First-principles data

YNiGa3Al (Cmcm) by r²SCAN → optical reflectivity R at 450 nm 58 %, optical reflectivity R at 550 nm 58 %, optical reflectivity R at 633 nm 59 %, optical reflectivity R at 650 nm 59 %
trigonal Ba$_{9}$Ge$_{3}$N$_{2}$ (P$\bar{3}$m1) by r²SCAN → optical reflectivity R at 450 nm 37 %, optical reflectivity R at 550 nm 51 %, optical reflectivity R at 633 nm 41 %, optical reflectivity R at 650 nm 41 %